First-principles data

crystal	symmetry	theory	R at λ = 450 nm [%]	R at λ = 550 nm [%]	R at λ = 633 nm [%]	R at λ = 650 nm [%]
CaRh2IrC (calcium rhodium iridium carbide)	P4/mmm, no. 123	r²SCAN	53	56	58	58